crystal & symmetry & case & functional & remark & result \\
\hline
monoclinic Gd2ZnO4 & C2/m & - & HSE06 & - & calculated min. direct gap 4.58 eV \\
triclinic UC10O2N2H10Cl4 & P-1 & - & r2SCAN+rVV10 & - & me* 7.20 m_e \\
monoclinic Ag2Au2Bi & C2/m & - & r2SCAN & - & Bi 6p electron count per atom (filled states) 3.5; Bi 6p-band center vs. EF (occupied states) -3.71 eV \\
monoclinic Gd2Mo2C3 & C2/m & 155Gd Mössbauer spectrum & r2SCAN & - & isomer shift δ at the Gd site referred to a source embedded in SmPd3 0.44 mm/s; Mössbauer quadrupole coupling of gadolinium -3.89 mm/s; electric field gradient (EFG) Vzz at gadolinium nuclei -8.85 ×10²¹ V/m²; electric field gradient asymmetry η at the gadolinium nucleus 0.55 \\
Ho3Cu4Sn4 & C2/m & - & r2SCAN & - & Bader volume averaged over Ho sites 17.3 Å3; Bader volume averaged over Cu sites 16.1 Å3; Bader volume averaged over Sn sites 26.6 Å3 \\
orthorhombic Ca3CrN4 & Pmn2_1 & - & r2SCAN & - & calculated min. direct gap 2.09 eV \\
tetragonal Sr3SnCl8 & I4/mmm & - & r2SCAN+rVV10 & - & electron DOS effective mass 3.4 m_e; effective DOS Nc (T = 300 K) 1.6e+20 per cm³; energy separation between the two lowest conduction bands 0.25 eV; hole effective mass mp* 1.6 m_e; density-of-states mass md* for holes 2.8 m_e; NV (300 K) 1.2e+20 per cm³ \\
tetragonal GaSn2Sb & I-42d & - & r2SCAN+rVV10 & - & mean atomic volume 32 A^3/atom \\
monoclinic Ni3Sb2Se2 & C2/m & - & r2SCAN & - & G 43.3 GPa; Young's modulus 112 GPa; ν 0.30; calculated density 7.66 g cm⁻³; B 92.0 GPa; universal anisotropy factor AU 0.20 \\
rhombohedral BaB2S4 & R-3c & - & r2SCAN+rVV10 & - & nearest-neighbour B–S distance 1.79 Å; nearest-neighbour Ba–S distance 3.14 Å \\
Mn5Si & Amm2 & - & r2SCAN & - & Mn 3d electron count per atom (filled states) 5.7; Mn 3d-band center vs. EF (occupied states) -2.87 eV; Si 3p electron count per atom (filled states) 3.4; Si 3p-band center vs. EF (occupied states) -4.10 eV \\
monoclinic Ag2In8Ga & C2/m & - & r2SCAN & - & hyperbolic spectral bandwidth Δ(ħω) 0.00 eV; average interband contribution to Im(ε) in the 800–2500 nm range 87 \\
ThGe & Fm-3m & - & r2SCAN & - & Th 6d PDOS at EF (states/eV/Th atom) 0.085; Th 5f PDOS at EF (states/eV/Th atom) 0.14; Ge 4s PDOS at EF (states/eV/Ge atom) 0.001; Ge 4p PDOS at EF (states/eV/Ge atom) 0.23 \\
K3HoBi2Se6 & C2/m & - & r2SCAN+rVV10 shifted to the HSE06 gap & 4f levels left out & calculated absorption threshold measured from the band-gap energy 0.46 eV; threshold energy for direct absorption of 10 per micrometer 3.01 eV; direct-transition absorption coefficient α(589 nm) 0.00 per μm; limiting efficiency of a 0.5-micrometre-thick solar cell based on the direct absorption spectrum 5.0 % \\
hexagonal Zr2Ta3Ir & P6_3/mmc & - & r2SCAN & - & interband part of Im ε(ω) at a photon energy of 0.5 eV 57; interband part of Im ε(ω) at a photon energy of 0.75 eV 46; interband part of Im ε(ω) at a photon energy of 1 eV 43; interband part of Im ε(ω) at a photon energy of 1.25 eV 40; interband part of Im ε(ω) at a photon energy of 1.5 eV 36; interband part of Im ε(ω) at a photon energy of 2 eV 29 \\
monoclinic VPd2Pt8 & C2/m & - & r2SCAN & - & K0 243 GPa \\